MgZn3F8 in Immm | TM | CBM effective mass 0.46 m₀
trigonal Na₃IF₂ in No. 164 | DFT (r2SCAN) | enthalpy of formation -2.3 eV/atom
hexagonal CuTi₃N₂ in No. 194, on the lattice of Ti3ZnN2 | PBEsol+DMFT | largest long-lived d-shell local moment in the paramagnetic state 0.146 μB | largest instantaneous d-electron local moment 1.511 μB | QP mass enhancement 1.176
rock-salt InN in Fm-3m, -0.5% uniaxial strain along [111] | r2SCAN+rVV10 | strain energy E_s 0.384 meV/atom | uniaxial stress (+ tensile, − compressive) -1.603 GPa
tetragonal ordered CdSe₀.₅Te₀.₅ in No. 122 | DFT-PBEsol | min. optical phonon freq. at Γ (imag. as negative) 37.02 cm^-1
monoclinic PtS₆F₂ in No. 12 | DFT (LDA) | computed E_g 1.3 eV
triclinic GaInZnS₃Te in No. 1 | WC | cell volume per atom 25 Å³/atom
rhombohedral CdBe₃S₃Se in No. 160 | DFT-PBEsol | CBM effective mass 0.39 m₀